Q: What does HSE give for ordered Mg₀.₅Zn₂.₅Ni₂Ge (space group #74)?
A: The calculated band gap is 0.00 eV.

Q: What does r2SCAN+rVV10 give for InGaTeO₆ (space group #102)?
A: The calculated band gap is 1.57 eV.

Q: What does HSE give for Mg₂NiO₄ (space group #65)?
A: The calculated band gap is 3.07 eV.

Q: What does HSE give for Ga₂Se₂S (space group #160)?
A: The calculated band gap is 1.94 eV.

Task: estimate the HSE result for Ta₂NbC₃ (space group #194).
Answer: calculated band gap 0.00 eV

Q: What does HSE give for Na₂Hf(BO₃)₂ (space group #148)?
A: The calculated band gap is 6.72 eV.

Q: What does r²SCAN give for Nb₆V₂O₇ (space group #225)?
A: The calculated band gap is 0.00 eV.

Task: estimate the r²SCAN result for A15 Nb₃Pt.
Answer: calculated band gap 0.00 eV
Experimentally, it has a band gap of 0 eV (A15, a metal, no gap).

Task: estimate the HSE result for ZnGaIO₆ (space group #150).
Answer: calculated band gap 3.55 eV

Q: What does QSGW give for SrZrN₂ (space group #166)?
A: The calculated band gap is 1.75 eV.

Task: estimate the HSE result for ordered SrMg₀.₅Hg₀.₅PF (space group #115).
Answer: calculated band gap 1.85 eV

Task: estimate the HSE result for In4Ga2O9 (space group Cmcm).
Answer: calculated band gap 2.94 eV

Task: estimate the HSE result for CsPbF₃ (space group #62).
Answer: calculated band gap 4.19 eV

Task: estimate the HSE result for BaHgTe₂ (space group #205).
Answer: calculated band gap 2.88 eV

Task: estimate the HSE result for SmTaON2 (space group P212121) (remark: 4f levels left out).
Answer: calculated band gap 2.36 eV

Task: estimate the HSE result for ordered CaSe₀.₅S₀.₅ (space group #156).
Answer: calculated band gap 2.65 eV

Q: What does HSE06+D3 give for CrSnAs₂ (space group #24)?
A: The calculated band gap is 0.00 eV.

Q: What does HSE give for YInTe₂ (space group #166)?
A: The calculated band gap is 0.25 eV.

Task: estimate the HSE result for Cd₅Be₂O₇ (space group #5).
Answer: calculated band gap 1.90 eV

Q: What does HSE give for ScSiTe₃ (space group #2)?
A: The calculated band gap is 1.53 eV.

Task: estimate the HSE result for K₃Ca₁₂Bi₄Se₃Br₉ (space group #223).
Answer: calculated band gap 2.32 eV

Task: estimate the r²SCAN result for Ti₄₇RuBeGe₄₇ (space group #6).
Answer: calculated band gap 0.00 eV

Q: What does HSE give for Tl₃NbS₄ (space group #43)?
A: The calculated band gap is 2.58 eV.
In experiments on Tl3NbS4 (I-43m), the band gap is 2.58 eV.

Q: What does HSE give for CsLuO₂ (space group #194)?
A: The calculated band gap is 4.04 eV.